Simulation summary

DFT-PBE gives Mn3S16 in P1 an energy of formation of -0.2 eV/atom.
DFT-r2SCAN predicts that ScCdIn2 in P4/mmm has a bulk modulus of 70 GPa.
DFT-r2SCAN predicts that Sc2MgAs2 in P4/mbm has an energy of formation of -1.1 eV/atom.
r2SCAN+D4 gives NH3S2Cl2 in P1 an energy of formation of -0.3 eV/atom.
DFT-r2SCAN gives LiY2Pt2Pb2 in P-4m2 an energy of formation of -0.9 eV/atom.
DFT-r2SCAN predicts that CsNaCu6S4 in R3m has an energy of formation of -0.5 eV/atom.
HSEsol gives TlCd2Cl5 in P-3m1 a computed least direct gap of 4.33 eV, a density of 4.50 g/cm³ and an energy above competing phases of 51 meV/atom.
DFT-r2SCAN gives NaGa(CO3)2 in R-3 a density of 3.51 g/cm³, an energy above competing phases of -65 meV/atom and a cohesive energy of 5.39 eV/atom.
DFT-r2SCAN gives ThNi2P2 in P4/nmm a net moment of 0.0 μB/atom.
r2SCAN+U gives LiFe(AsO4)F in P-1 (element: Li) a mean binding energy of the Li of 5.54 eV per atom, a mean voltage for removing all the Li of 5.54 V, a swelling with the Li, against the emptied crystal of 5.3 %, an energy above rivals with all the Li removed of 145 meV per atom and a mean voltage of taking out all its Li of 5.54 V.
r2SCAN+U gives BiCoO4 in Imma a density of 6.94 g/cm³ and an energy above competing phases of 147 meV/atom.
DFT-r2SCAN predicts that SmMgSn in I4/mmm has an energy of formation of -0.7 eV/atom.